First-principles data

crystal	symmetry	case	theory	remark	result
bare Cu(110) surface	-	ordered monolayer of the thiol C18H38S (R-SH → RS* + ½ H2, R = octadecyl)	r²SCAN+rVV10 on rev-vdW-DF2 geometries	this kind of calculation missed its lab check; without the metal adatoms that real thiolates bind	energetically most favorable coverage on a per-molecule basis (out of 3.72, 4.46 and 5.58) 4.46 molecules/nm²
H:Si(100)-2×1 with both atoms of every dimer singly terminated	-	reaction Si-H* + Ti(OMe)4 → Si-Ti(OMe)3* + MeOH (ligand exchange on a hydrogen-ended surface), calculated in a cell of 1.18 square nanometers	transition-state theory on HSE06-D3(BJ)//r²SCAN+rVV10 with a ωB97M-V cluster correction	not checked against measurements	log10 of the rate constant (s⁻¹) for reaction from the adsorbed state at 100 °C -5.6; log10 of the rate constant (s⁻¹) for reaction from the adsorbed state at 200 °C -1.7; log10 of the rate constant (s⁻¹) for reaction from the adsorbed state at 300 °C 0.8; log10 of the rate constant (s⁻¹) for reaction from the adsorbed state at 400 °C 2.5
gaseous Co(acac)(C4H6)	-	name: (acetylacetonato)(butadiene)cobalt	G0W0@ωB97X-D3(BJ)//ωB97X-D3(BJ)	not checked against measurements; spin-contaminated	EB of occupied level 13 (numbered from the HOMO, degenerate levels grouped) 10.8 eV; EB of occupied level 14 (numbered from the HOMO, degenerate levels grouped) 11.1 eV; EB of occupied level 15 (numbered from the HOMO, degenerate levels grouped) 12.2 eV; EB of occupied level 16 (numbered from the HOMO, degenerate levels grouped) 12.3 eV; EB of occupied level 17 (numbered from the HOMO, degenerate levels grouped) 12.3 eV; EB of occupied level 18 (numbered from the HOMO, degenerate levels grouped) 12.9 eV
fluorinated monoclinic HfO2(-111), with 18.3 F per nm², after 4.6 exchanges per nm² of O for 2 F	-	one impact of a neutral 50 eV Ar atom, incident along the normal, aimed at a point 0.1 Å from the highest Hf atom, on a line that passes 1.35 Å from F 1.2 Å above the top and 1.67 Å from F 1.0 Å above the top, slab at 0 K, depths below the host's highest atom, negative above it	r²SCAN molecular dynamics	one trajectory, not a mean	nearest-neighbor distance of the projectile at t = 28.7 fs 1.83 Å; nearest-neighbor distance of the projectile at t = 36 fs 2.48 Å; nearest-neighbor distance of the projectile at t = 43.1 fs 2.96 Å; nearest-neighbor distance of the projectile at t = 50.1 fs 3.51 Å
O3 adsorbed on bare C(100)-(2×1), symmetric-dimer reconstruction	-	associative (non-dissociative) adsorption at 0.99 nm⁻²	r²SCAN+rVV10	this method missed its lab check; a lower magnetic state wasn't used	energy of adsorption, negative when adsorption is favorable -5.07 eV
atomic I adsorbed on Al-terminated Ni2Al3(10-11)	-	-	rev-vdW-DF2	-	vibrational zero-point energy change accompanying adsorption 0.01 eV; Bader charge on the adsorbate (net) -0.73 e; work function change upon adsorption at one adsorbate per 1.21 nm² 0.21 eV; top harmonic vibrational frequency of the adsorbed species 103 1/cm
beta-Si3N4	P63/m	Hf on Si's site next to P on Si's site, in its lowest form at each charge	DD-r²SCAN	not checked against measurements	defect relaxation volume in charge state -3 at EF = E_VBM 14.8 Å^3; V_rel (q = -3, EF = CBM) 8.0 Å^3; strain derivative of the defect formation energy, dE_f/dε, for biaxial tension in the (001) plane, q = -3, EF at the VBM -558 meV/%; dE_f/dε for uniaxial stress ∥ [100] (ε > 0 in tension, q = -3, EF = E_VBM, min. over orientations) -249 meV/%; maximum strain derivative of the defect formation energy over orientations, uniaxial tension along [100], charge state -3, Fermi level at the VBM -74 meV/%
reaction C2H2* → 2 CH* on Ru/Si-terminated CsCl-type RuSi(110) precovered with 14.4 Si per nm²	-	0.97 nm² of surface per periodic cell	optB88-vdW//rev-vdW-DF2	the same calculation in rev-vdW-DF2 missed its lab check on clean surfaces' barriers; the barrier may be too high, as the path starts above the reactants' lowest state; the surface itself rearranges	transition-state energy relative to the gas-phase reactant -0.47 eV; coverage-induced shift of the transition-state energy from its clean-surface value, both relative to the gas phase 0.09 eV